* Mg₂SSe (No. 115), +1.5% isotropic strain within the (100) plane: M05 computed smallest direct gap 5.125 eV
* Ta2HfAl9 (Fmmm): MACE-MPA-0 (machine-learned potential) volume 16 Å³/atom
* Sn₂Si₃Ge₅ (No. 160), +0.75% [0001]/[11̄00] shear strain: DFT (PBEsol) lowest optical phonon at the zone centre (negative if imaginary) 36.15 cm⁻¹
* Mo₃Ta₂ (No. 166): LDA (VWN) density of states within about 0.2 eV of the Fermi level 0.494 states/eV per atom
* In₄P₃As (No. 156), +1.6% strain applied along the [0001] axis: hybrid DFT (HSE06) (remark: without LO-TO splitting) highest zone-center phonon 330 cm-1
* CaIr2SiP (I4mm): hybrid DFT (HSE06) density of states within about 0.2 eV of the Fermi level 0.199 states/eV per atom, shear modulus (Hill average) 113.5 GPa, Young's modulus (Hill average) 277.8 GPa, elastic constant C11 337.5 GPa, elastic constant C12 132.7 GPa, elastic constant C13 84.30 GPa
* HgMg₂Ge (No. 225): DFT (PBEsol) shear modulus (Hill average) 17.68 GPa, Young's modulus (Hill average) 48.20 GPa, elastic constant C11 79.40 GPa, elastic constant C12 48.56 GPa, elastic constant C44 19.36 GPa, Poisson's ratio (Hill average) 0.363
* Bi₂Mg₆N (No. 225): hybrid DFT (HSE06) (remark: without LO-TO splitting) highest zone-center phonon 405 cm-1
* Ge₃Si₁₁ (No. 119): PET-OMat-S (machine-learned potential) formation energy 0.0 eV/atom
* chalcopyrite zinc silicon nitride, under 3 GPa: DFT (r2SCAN) lattice constant a 4.424 Å, lattice constant c 8.264 Å, density 4.988 g/cm³, mean distance to the nearest neighbour 1.813 Å, shortest distance from Si to its first shell of neighbours 1.740 Å, longest distance from Si to its first shell of neighbours 1.740 Å
* Au₈CuCo (No. 65): DFT (LDA) (remark: not the ground state) spin polarisation near the Fermi level -66.41 %, largest spin moment on one atom 1.497 μB
* AlGaN₂ (No. 59), -3% isotropic strain within the (100) plane: DFT (r2SCAN) volume 8 Å³/atom